With GGA-PBEsol, we obtain for Ge substituting for Al in CaGa3Al [I4mm] (1 in 9) an electronic DOS in a window of about ±0.4 eV centered on the Fermi energy of 0.261 states/eV per atom.

With rev-vdW-DF2, we obtain for TiMoTe4 [P-3m1] an electronic DOS in a window of about ±0.4 eV centered on the Fermi energy of 0.424 states/eV per atom.

With GGA-PBEsol, we obtain for iron at the cobalt position (Fe_Co) (11-fold site) in CaCo₆As₄ [P6̄m2] (substituted fraction x = 1/18) an electronic DOS in a window of about ±0.4 eV centered on the Fermi energy of 0.708 states/eV per atom, a spin polarization around the Fermi energy of -0.18 %, a total spin moment ms of the cell of 0.135 μ_B and a maximum local spin moment of 0.102 μ_B.

With r²SCAN, we obtain for HfCoSn [P6̄2c] an electronic DOS in a window of about ±0.4 eV centered on the Fermi energy of 0.397 states/eV per atom.

With HSE, we obtain for P substituting for C in MgLa2CoC [P4/mmm] (1 in 6) an electronic DOS in a window of about ±0.4 eV centered on the Fermi energy of 0.541 states/eV per atom.

Calculations on Sc12TiIn3 [P4/mmm] with HSE yield an electronic DOS in a window of about ±0.4 eV centered on the Fermi energy of 1.057 states/eV per atom.

With LDA, we obtain for HfPt3Se5Te3 [P3m1] an electronic DOS in a window of about ±0.4 eV centered on the Fermi energy of 0.318 states/eV per atom.

Calculations on ZrGaSe [P4/nmm] with LDA yield an electronic DOS in a window of about ±0.4 eV centered on the Fermi energy of 0.512 states/eV per atom.

With r²SCAN, we obtain for carbon at the nitrogen position (C_N) (site 1 of 2) in Ti₈N₃O [C2/m] (substituted fraction x = 1/9) an electronic DOS in a window of about ±0.4 eV centered on the Fermi energy of 0.699 states/eV per atom.

With TM, we obtain for MnFe₂Si [Fm3̄m] an electronic DOS in a window of about ±0.4 eV centered on the Fermi energy of 0.750 states/eV per atom, a spin polarization around the Fermi energy of 90.65 % and a maximum local spin moment of 2.416 μ_B.

Calculations on Au₁₄CuGe [Amm2] with r²SCAN+D3(BJ) yield an electronic DOS in a window of about ±0.4 eV centered on the Fermi energy of 0.304 states/eV per atom.

Calculations on a neutral oxygen vacancy (V_O) (3-fold site) in Ca₂FeIrO₆ [C2/m] (supercell size: 40 atoms) with r²SCAN (remark: not the ground state; doubtful) yield an electronic DOS in a window of about ±0.4 eV centered on the Fermi energy of 0.321 states/eV per atom, a spin polarization around the Fermi energy of -18.61 %, a total spin moment ms of the cell of 22.09 μ_B and a maximum local spin moment of 3.918 μ_B.

Calculations on Sc14Hf14Ir19Pd2 [P-1] (middle pair) with HSE03 yield an electronic DOS in a window of about ±0.4 eV centered on the Fermi energy of 0.268 states/eV per atom.

Calculations on gold at the cobalt position (Au_Co) (site 5 of 6) in Ir₃Co₁₁ [P6̄m2] (9.09% Au-doped) with LDA yield an electronic DOS in a window of about ±0.4 eV centered on the Fermi energy of 1.265 states/eV per atom, a spin polarization around the Fermi energy of -17.06 %, a total spin moment ms of the cell of 14.54 μ_B and a maximum local spin moment of 1.583 μ_B.

Calculations on platinum at the gold position (Pt_Au) (site 2 of 3) in Sr₂Au₄InSn₃ [C222] (substituted fraction x = 1/12) with r²SCAN+SOC yield an electronic DOS in a window of about ±0.4 eV centered on the Fermi energy of 0.399 states/eV per atom.

With r²SCAN, we obtain for iron at the nickel position (Fe_Ni) (8-fold site) in Ni₅Si₃ [P6₃/mcm] (substituted fraction x = 1/20) an electronic DOS in a window of about ±0.4 eV centered on the Fermi energy of 0.370 states/eV per atom.

Calculations on a neutral Hf vacancy (next to 12 Al and 4 Hf) in Hf3WAl8 [Cm] (36-atom cell) with r²SCAN yield an electronic DOS in a window of about ±0.4 eV centered on the Fermi energy of 0.457 states/eV per atom.

With r²SCAN+rVV10, we obtain for molybdenum at the iron position (Mo_Fe) in FePd₃ [P6₃/mmc] (substituted fraction x = 1/6) an electronic DOS in a window of about ±0.4 eV centered on the Fermi energy of 0.689 states/eV per atom, a spin polarization around the Fermi energy of -38.92 %, a total spin moment ms of the cell of 21.93 μ_B and a maximum local spin moment of 3.633 μ_B.

Calculations on Mn substituting for Zr in ZrSi2 [C2/c] (1 in 10) with r²SCAN yield an electronic DOS in a window of about ±0.4 eV centered on the Fermi energy of 0.226 states/eV per atom, a spin polarization around the Fermi energy of 6.14 %, a total spin moment ms of the cell of 3.99 μ_B and a maximum local spin moment of 3.666 μ_B.

With LDA, we obtain for a neutral native bismuth interstitial (Biᵢ) in Ti₆Bi₂N [P3̄m1] (supercell size: 27 atoms) an electronic DOS in a window of about ±0.4 eV centered on the Fermi energy of 0.866 states/eV per atom.

Calculations on nickel at the rhodium position (Ni_Rh) in Rh₂Pd [I4/mmm] (substituted fraction x = 1/18) with AM05 yield an electronic DOS in a window of about ±0.4 eV centered on the Fermi energy of 1.658 states/eV per atom, a spin polarization around the Fermi energy of -0.15 %, a total spin moment ms of the cell of 3.47 μ_B and a maximum local spin moment of 0.681 μ_B.

With MS-PBEl, we obtain for Pd substituting for Ni in TaNi4Cu [F-43m] (1 in 16) an electronic DOS in a window of about ±0.4 eV centered on the Fermi energy of 0.696 states/eV per atom.

With r²SCAN, we obtain for Au₄AgSn [C2/m] an electronic DOS in a window of about ±0.4 eV centered on the Fermi energy of 0.264 states/eV per atom.

With HISS, we obtain for Y substituting for Nb (site 1 of 2) in HfNb2Si2C5 [Cm] (1 in 6) (remark: doubtful: the average over energy may be far from the value at the Fermi level itself, and can even change the other way) an electronic DOS in a window of about ±0.4 eV centered on the Fermi energy of 0.245 states/eV per atom.